Computed values

According to RPBE, C1 Cs1 N1 S1 [Pnma] has a calculated smallest direct gap of 4.364 eV. At the r2SCAN level, Cl3 Mn2 N3 Sc2 [P-6m2] (remark: doubtful: it includes the strain energy of another functional's geometry) shows an energy of formation of -1.13 eV/atom. According to PBEsol, Au6 Cd1 Li1 [P4/mmm] has a density of states within about 0.2 eV of the Fermi level of 0.310 states/eV per atom. According to r2SCAN+D3(BJ), S6 Sn1 Ta1 Ti1 [P3m1] ((0001)-plane biaxial strain: -1%) has a strain normal to the (0001) plane of 0.521 %. At the RPBE level, a 2D form of Mo1 Se4 W1 shows an electron affinity of 3.49 eV. According to PBE, Hf1 W1 [P4/mmm] has a density of states within about 0.2 eV of the Fermi level of 1.029 states/eV per atom and a mean Fermi velocity of 4.683 10⁵ m/s. According to r2SCAN+D3(BJ), Br4 Ge1 [P-43m] ((001)-plane biaxial strain: +4.5%) has a density of 3.377 g/cm³, a mean distance to the nearest neighbour of 2.282 Å, a shortest distance from Ge to its first shell of neighbours of 2.282 Å, a longest distance from Ge to its first shell of neighbours of 2.282 Å and a strain normal to the (001) plane of -1.047 %. According to SCAN, fluorite-type Al2Cu [Fm-3m] (started as Fm-3m) (remark: doubtful: it includes the strain energy of another functional's geometry) has an energy of formation of -0.26 eV/atom. In experiments on Al2Cu (I4/mcm), the formation enthalpy is -9.75 kcal/mol (298 K). According to LDA, SbAlPAs [P3m1] has a lowest optical phonon at the zone centre (negative if imaginary) of 36.80 cm⁻¹. According to r2SCAN, Cu2 Pb1 S2 [I4/mmm] has a bulk modulus of 79 GPa. According to MACE-MPA-0 (machine-learned potential), Ca1 Se1 Te1 Zn1 [P3m1] has an elastic constant C44 of 4.28 GPa, a Poisson's ratio (Hill average) of 0.401, a longitudinal speed of sound in a polycrystal of 3.380 km/s, a transverse speed of sound in a polycrystal of 1.375 km/s and an elastic Debye temperature of 144.1 K. At the LDA level, Al1 As1 Ga1 P1 [P3m1] ((0001)-plane biaxial strain: -0.5%) shows a mean electron mass of 0.31 m_e.